Computed values

When an O atom (bonded to C and Ti, and to Hf of the surface; one of 3 alike) of intact adsorbed Ti(OMe)4 on amorphous HfO<sub>2</sub> with a surface OH density of 6.7 nm⁻² (surface coverage 0.84 nm⁻²) is calculated with HSE06 ΔSCF on r2SCAN+rVV10 geometries (remark: not checked against measurements; one small patch, and a learned potential made the glass; a bond of the surface opens), the core-level O 1s binding-energy shift (relative to O bonded to C and Ti in gaseous Ti(OMe)4) is -0.86 eV.